Calculated properties

compound  system  method  remark  segregation energy, E(La at site) − E(La at slab centre) [eV per La]
a free-standing (001) film of 6 cation layers cut from polar orthorhombic (Pca21) HfO2  polar axis c, 1×2 cell, with 2 × (OH⁻ added on the positive face and H⁺ added on the negative face), doped with 1 La for Hf and 1 interstitial H per 52 Å² cell, dopants in the outermost cation layer at the polarization's negative face  PBEsol on r²SCAN+rVV10 geometries  the same calculation in r2SCAN+rVV10 missed its lab check  -1.946